When substitutional Hf on the Ni site in amorphous Ni50Ta50 (site-averaged) is calculated with r²SCAN (remark: not checked against measurements; a learned potential made the glass; some hops differ from the host atom's; only 2 sites gave a value; sites were chosen for an easy hop of the host's atom), the binding energy to a neighbouring Ni vacancy (positive if they attract) is 0.31 eV.
When substitutional Ga on the Ni site in amorphous Ni50Zr50 (site-averaged) is calculated with r²SCAN (remark: not checked against measurements; a learned potential made the glass; only 2 sites gave a value; sites were chosen for an easy hop of the host's atom), the binding energy to a neighbouring Ni vacancy (positive if they attract) is 0.10 eV and the barrier to hop into a neighbouring Ni vacancy is 0.46 eV.